Calculated properties

In2NP in Pmm2, neutral In_i defect, calculated in a cell of 24 atoms
functional: HSE06
calculated electronic gap between occupied and empty levels: 0.000 eV

Ta3Si5C8 in Pm, Al_Si defect (site 4 of 5), 1/10 substitution
functional: HSE06
DOS near EF (about ±0.4 eV): 0.288 states/eV per atom